## InZnPd2 (P4/mmm, no. 123), Cd substitutional on In (Cd_{In}), 1 out of 8
DFT-HSE06 results
energy of substitution: 0.08 eV